We ran DFT-r2SCAN on RhFe6As (I4/mmm) and found that its largest atomic moment is 2.97 μB, its magnetisation is 2.06 T, its size of the spin polarisation at Fermi level is 37 % and its lead of parallel spins over the best other order is 166 meV per magnetic atom.

We ran r2SCAN+rVV10 on Al2AgLiS4 (P21) and found that its density is 3.03 g/cm³ and its cohesive energy is 4.26 eV/atom.